- Mn2Co3Si (Cmmm, #65), (010) surface, film 17.9 angstroms in thickness: HSE06 (remark: doubtful: it includes the strain energy of another functional's geometry) surface energy 1.88 J/m²
- Nb2MoNi (P4/mmm), (110) surface, 6.8 Å film: r2SCAN surface energy 2.40 J/m²
- BaSrCdAs2 (Cmc21), (100) surface, 4.5 Å film: HSEsol (remark: doubtful: it includes the strain energy of another functional's geometry) surface energy 0.70 J/m²
- Co2NiCu2 (R-3m, #166), (10-11) surface, film 8.5 angstroms in thickness: r2SCAN surface energy 2.26 J/m²
- Ni2SnAs (Pmmn, #59), (001) surface, film 6.5 angstroms in thickness: r2SCAN surface energy 1.03 J/m²
- ScBi3S6 (P2_1/m, #11), (001) surface, film 11.0 angstroms in thickness: BLYP (remark: doubtful: it includes the strain energy of another functional's geometry) surface energy 0.12 J/m²
- Pt4AgCu5 (P4/mmm), (101) surface, 10.8 Å film: LDA (remark: doubtful: it includes the strain energy of another functional's geometry) surface energy 2.42 J/m²
- CsO4Br (I4_1/amd, #141), (001) surface, film 11.1 angstroms in thickness: r²SCAN+D3(BJ) surface energy 0.17 J/m²
- Pb4SnTe5 (I4/mmm, #139), (001) surface, film 16.0 angstroms in thickness: HSE06 surface energy 0.19 J/m²
- SrHgSn (P6_3mc, #186), (11-20) surface, film 7.4 angstroms in thickness: PET-MAD-S 1.6 (machine-learned potential) surface energy 0.72 J/m²
- TaNbNi (Fmmm), (110) surface, 6.3 Å film: r2SCAN surface energy 2.78 J/m²
- Ta2AuAl (I4/mmm, #139), (100) surface, film 3.9 angstroms in thickness: vdW-DF3-opt1 (remark: doubtful: it includes the strain energy of another functional's geometry) surface energy 2.30 J/m²